Computed values

* Y₃Ag₂Al (P4/mmm): SevenNet-l3i5 (machine-learned potential) average volume per atom 24.1 Å^3/atom
* Sc₃Si₂ (P4/mbm): r2SCAN electronic DOS in a window of about ±0.2 eV centered on the Fermi energy 0.930 states/eV per atom
* CaBiAsO6 (P312), -0.5% biaxial strain in the (11-20) plane: r2SCAN lowest zone-centre optic mode frequency (negative when imaginary) 105.3 cm-1, ⟨ε∞⟩ 3.958, direction-averaged n(0) 1.989
* Ta₂TiCo₉ (P3̄m1), (0001) biaxial strain, ε = -1.5%: WC electronic DOS in a window of about ±0.4 eV centered on the Fermi energy 1.151 states/eV per atom
* NbW₂Mo₉ (Immm): PBEsol electronic DOS in a window of about ±0.4 eV centered on the Fermi energy 0.581 states/eV per atom
* Mg3Cd2ZnSe6 (P-4m2): PBEsol θD^el 217.2 K
* CdLaYAl (F4̄3m): LDA electronic DOS in a window of about ±0.2 eV centered on the Fermi energy 0.926 states/eV per atom, average electron speed at the Fermi level 2.619 10⁵ m/s
* La₃Y₃InGa₂Ge₃ (C2), (001) biaxial strain, ε = -1.5%: r2SCAN average volume per atom 25.7 Å^3/atom